First-principles data

Within PBEsol, the barium indium oxide Ba2In2O5 (space group #46) is found to have a median of the optical transition energies of 7.230 eV.

Within r²SCAN, the potassium sodium yttrium chloride K2NaYCl6 (space group #148) (biaxially strained by +3% in the (0001) plane, cell otherwise fixed) is found to have a median of the optical transition energies of 10.11 eV, a strain energy of 6.752 meV per atom and an average of the two in-plane principal stresses (tension taken as positive) of 1.333 GPa.

Within optPBE-vdW, TeS2 (space group #92) is found to have a median of the optical transition energies of 2.871 eV.

BiAg2SbS2Cl4 (space group #38) was studied in r2SCAN+D3(BJ), where its median of the optical transition energies equals 5.032 eV.

Within TASK, β-GaSe (+0.5% [0001] uniaxial strain) is found to have a median of the optical transition energies of 5.990 eV.

Within r2SCAN+rVV10, the cadmium iodide CdI3 (space group #5) (ε_biax = +2.4% in the (100) plane) is found to have a median of the optical transition energies of 5.324 eV.

Sn4SO7 (space group R3) was studied in SG4, where its median of the optical transition energies equals 5.302 eV.

Mg2PN3 (space group Cmc21) (+1.5% uniaxial strain along [001], other dimensions held) was studied in r²SCAN, where its median of the optical transition energies equals 9.813 eV, its strain energy equals 1.365 meV per atom and its axial stress under uniaxial loading (tensile positive) equals 3.098 GPa.

stannite-type ZnCu2SiS4 (biaxially strained by +1.6% in the (110) plane, cell otherwise fixed) was studied in PBEsol, where its median of the optical transition energies equals 5.197 eV, its strain energy equals 5.402 meV per atom and its average of the two in-plane principal stresses (tension taken as positive) equals 3.132 GPa.

cation-ordered rock-salt NbLi3O4 was studied in r²SCAN, where its median of the optical transition energies equals 8.944 eV.

Within r²SCAN, tetragonal InTe (+1.6% [001] uniaxial strain) is found to have a median of the optical transition energies of 3.241 eV, a strain energy of 1.287 meV per atom and an axial stress under uniaxial loading (tensile positive) of 0.803 GPa.

Within r²SCAN, GaBi3S3Te3 (space group #6) is found to have a median of the optical transition energies of 3.119 eV.

Within TASK, the magnesium gallium oxide Mg2Ga2O5 (space group #194) (at the lattice parameters of Mg2In2O5) is found to have a median of the optical transition energies of 9.705 eV.

Within r²SCAN, Cu2BeGeS4 (space group #39) is found to have a median of the optical transition energies of 5.299 eV and an energy relative to the I-4 ordering of 14.58 meV per atom.

H4GeNBr3 (space group #146) (at the lattice parameters of H4GeNCl3) was studied in rev-vdW-DF2 (remark: doubtful: it relaxed to a cell whose proportions differ from the given one's by over 8%), where its median of the optical transition energies equals 3.507 eV.

Within r²SCAN, the calcium hafnium nitride CaHfN2 (space group #129) is found to have a median of the optical transition energies of 6.222 eV.